Computed values

With r2SCAN molecular dynamics, we obtain for one impact of a neutral 5 eV Cl atom on Si(100)-(2×1), with one F on each dimer atom (incident along the normal, on a line that passes 1.31 Å from Si 2.5 Å below the top and 0.63 Å from Si 3.9 Å below the top, slab at 0 K, depths below the host's highest atom, negative above it) (remark: the total energy wasn't well conserved; one trajectory, not a mean) a kinetic energy of the slab (at 73.8 fs) of 0.68 eV, a kinetic energy of the slab (at 86.4 fs) of 0.44 eV, a kinetic energy of the slab (at 97.7 fs) of 0.84 eV, a kinetic energy of the slab (at 106.5 fs) of 1.22 eV, a kinetic energy of the slab (at 175.5 fs) of 1.96 eV and a kinetic energy of the slab (at 229.5 fs) of 2.74 eV.

Calculations on one impact of a neutral 6.8 eV Xe atom on uncovered Pt(111) substrate (approach at 30° from perpendicular, extrapolated incoming path passing two first-layer Pt atoms at 0.97 and 1.60 Å, target temperature 0 K, depth increasing inward from the highest host atom) with r2SCAN molecular dynamics (remark: one trajectory, not a mean) yield a kinetic energy of the slab (at 357.1 fs) of 1.91 eV.

Calculations on one impact of a neutral 36 eV Ar atom on graphite(0001) (incident along the normal, on a line that passes 0.08 Å from C at the top and 1.36 Å from C at the top, slab at 0 K, depths below the host's highest atom, negative above it) with r2SCAN molecular dynamics (remark: one trajectory, not a mean) yield a kinetic energy of the slab (at 1 fs) of 0.00 eV, a kinetic energy of the slab (at 5.9 fs) of 0.00 eV, a kinetic energy of the slab (at 10.9 fs) of 0.05 eV, a kinetic energy of the slab (at 16.2 fs) of 1.11 eV, a kinetic energy of the slab (at 21.7 fs) of 7.54 eV and a kinetic energy of the slab (at 24.6 fs) of 12.64 eV.

With r2SCAN molecular dynamics, we obtain for one impact of a neutral 15 eV He atom on uncovered W(100) substrate (normal incidence, impact parameters 1.41 and 1.74 Å to two top-layer W atoms, slab at 0 K, depth measured from the topmost host atom, positive inward) (remark: one trajectory, not a mean) a kinetic energy of the slab (at 17.5 fs) of 0.42 eV, a kinetic energy of the slab (at 18.6 fs) of 0.76 eV, a kinetic energy of the slab (at 25.7 fs) of 1.66 eV, a kinetic energy of the slab (at 31.4 fs) of 1.62 eV, a kinetic energy of the slab (at 34 fs) of 1.52 eV and a kinetic energy of the slab (at 39.2 fs) of 1.29 eV.

With r2SCAN molecular dynamics, we obtain for one impact of a neutral 15 eV Ar atom on bare monoclinic HfO2(-111) slab (incident along the normal, aimed at a point 0.1 Å from the middle of the widest gap between the top atoms, on a line that passes 0.30 Å from O 2.0 Å below the top and 1.78 Å from Hf 1.5 Å below the top, slab at 0 K, depths below the host's highest atom, negative above it) (remark: one trajectory, not a mean) a kinetic energy of the slab (at 156.6 fs) of 3.57 eV.